With r2SCAN+rVV10, we obtain for beta-SnSe (Cmcm) an exfoliation energy (E_exf) of 31.2 meV/Å². Calculations on CdI2-type GeI2 (P-3m1) with r2SCAN+rVV10 yield an exfoliation energy (E_exf) of 13.4 meV/Å². With r2SCAN+U+rVV10, we obtain for Mn2CdBr6 (P-31m) an exfoliation energy (E_exf) of 12.4 meV/Å². With r2SCAN+rVV10, we obtain for Sr2Ag (I4/mmm) an exfoliation energy (E_exf) of 59.0 meV/Å².